non-crystalline In–Ga–Zn oxide with [In]:[Ga]:[Zn] = 2:1:3, Zn atom (bonded to 4 O; 3.83 Å from the defect) at interstitial H (charge -1; as a hydroxyl; nearest metals Zn at 2.3 Å, Zn at 2.4 Å, Ga at 2.7 Å, Zn at 2.9 Å and Ga at 3.0 Å) by HSE06 on r2SCAN geometries (remark: such values missed their lab check; a learned potential made the glass; it may ionize in a larger cell; metals trap two of the electrons, and in HSE06 such forms are almost never as stable as charge +1; the sign means little, as η is near 1) → C_Q (e²qQ/h) of ⁶⁷Zn -24.1 MHz